When tetragonal Ba2 Bi1 O6 Sc1 (P4/mmm) is calculated with PBE, the formation enthalpy is -2.35 eV per atom.

We ran optB86b-vdW on orthorhombic Br1 P1 Sn2 (Amm2) (at 1.5 GPa) (remark: doubtful) and found that its N(E) within ~0.2 eV of E_F is 0.059 states/eV per atom.

When Ag2CuIn (P3m1) is calculated with PBE, the N(E) within ~0.2 eV of E_F is 0.294 states/eV per atom and the Fermi velocity averaged over the Fermi surface is 10.34 10⁵ m/s.

When tetragonal Hg1 S2 Sn1 (P4/mmm) is calculated with PW91, the N(E) within ~0.2 eV of E_F is 0.216 states/eV per atom and the Fermi velocity averaged over the Fermi surface is 7.801 10⁵ m/s.